transition-state theory on optB88-vdW//r2SCAN+rVV10 gives the reaction OH* + EtOH → OEt* + H2O (EtOH = ethanol) on H/O/TiN(111) with a full O layer on the next-layer N sites and an H:O ratio of 1:3, H sitting on O (A = 0.93 nm², P = 10 Pa) (remark: r2SCAN+rVV10 missed its lab check on sticking probabilities) a base-10 logarithm of the per-site net rate in s⁻¹ at 150 °C, assuming no competing reactions of -18.5, a base-10 logarithm of the per-site net rate in s⁻¹ at 250 °C, assuming no competing reactions of -15.0, a base-10 logarithm of the per-site net rate in s⁻¹ at 350 °C, assuming no competing reactions of -12.6 and a base-10 logarithm of the per-site net rate in s⁻¹ at 450 °C, assuming no competing reactions of -10.9.

transition-state theory on optB88-vdW//r2SCAN+rVV10 gives the reaction O-H* + RuO4 → O-RuO3(OH)* on β-Si3N4(0001) surface with OH and NH densities of 6.0 and 6.0 nm⁻², respectively (A = 1.50 nm², P = 10 Pa) (remark: r2SCAN+rVV10 missed its lab check on sticking probabilities; the product can fall back, so it assumes a further step that takes 1 s; the slab has a lower form) a base-10 logarithm of the per-site net rate in s⁻¹ at 150 °C, assuming no competing reactions of -18.7, a base-10 logarithm of the per-site net rate in s⁻¹ at 250 °C, assuming no competing reactions of -17.5, a base-10 logarithm of the per-site net rate in s⁻¹ at 350 °C, assuming no competing reactions of -16.6 and a base-10 logarithm of the per-site net rate in s⁻¹ at 450 °C, assuming no competing reactions of -16.0.